Calculations on FeMn2(CO)14 in solid form (molecular solid, C2/m, 2 f.u. per primitive cell) with rev-vdW-DF2 (remark: this method missed its lab check on differences between like compounds; probably too high, as the crystal has no thermal expansion or disorder) yield an entropy change from crystal to vapour at 298 K and a pressure of 1 bar of 232 J/(mol K).

With rev-vdW-DF2, we obtain for solid Fe(C7H8BO2)(C5H5) (C7H8BO2 has SMILES c1cc[c-](B2OCCO2)c1) (crystal type: molecular, space group: P212121, formula units per primitive cell: 4) (remark: this method missed its lab check on differences between like compounds; probably too high, as the crystal has no thermal expansion or disorder) an entropy change from crystal to vapour at 298 K and a pressure of 1 bar of 222 J/(mol K).

Calculations on solid Ba(C5Me5)2(C4H13N3) (C4H13N3 has SMILES NCCNCCN) (C2/c molecular crystal, primitive cell of 4 formula units, disorder represented by an ordered model) with rev-vdW-DF2 (remark: this method missed its lab check on differences between like compounds; probably too high, as the crystal has no thermal expansion or disorder; a very soft mode may overstate the entropy and pressure) yield an entropy change from crystal to vapour at 298 K and a pressure of 1 bar of 252 J/(mol K).

With rev-vdW-DF2, we obtain for the sublimation In2(C4H7O3)2(Me)4(s) → In2(C4H7O3)2(Me)4(g) (C4H7O3 has SMILES COC(=O)C(C)[O-]) (molecular crystal, space group P1, 1 formula unit per primitive cell) (remark: this method missed its lab check on differences between like compounds; probably too high, as the crystal has no thermal expansion or disorder; a very soft mode may overstate the entropy and pressure) an entropy change from crystal to vapour at 298 K and a pressure of 1 bar of 288 J/(mol K).